First-principles data

Calculations on substitutional Cd on the Zn site (CdZn) in ordered Mg0.5Zn0.5Se [P-4m2] (an ordered alloy) with DD-RSH-CAM yield a shortest Cd–Se bond length, q = +2 of 2.51 Å, a Cd displacement from the ideal lattice site, charge state +2 of 0.73 Å, a shortest Cd–Se bond length, q = 0 of 2.61 Å and a Cd displacement from the ideal lattice site, charge state 0 of 0.01 Å.